- V10Ge3Si3 (Fmm2), (100) face: r²SCAN r2SCAN-calculated energy of nondissociative adsorption of H2 -0.50 eV
- Ce2Co12P7 (P-6), (12-31) face: r²SCAN r2SCAN-calculated energy of nondissociative adsorption of H2 -0.55 eV
- HfZrW4 (F-43m), (311) surface: r²SCAN r2SCAN-calculated energy of nondissociative adsorption of H2 -0.57 eV
- sodium aluminum dioxide (Pna2_1), (100) face: r²SCAN r2SCAN-calculated energy of nondissociative adsorption of H2 -0.12 eV
- titanium monoarsenide (P6_3/mmc), (10-10) face: r²SCAN r2SCAN-calculated energy of nondissociative adsorption of H2 -0.20 eV
- Sr4V3O10 (I4/mmm), (001) surface: r²SCAN r2SCAN-calculated energy of nondissociative adsorption of H2 -0.10 eV
- Sc4Ga2O (I4/mmm), (001) face: r²SCAN r2SCAN-calculated energy of nondissociative adsorption of H2 -0.24 eV
- BaCa2Al2Si2 (Immm), (001) surface: r²SCAN r2SCAN-calculated energy of nondissociative adsorption of H2 -0.07 eV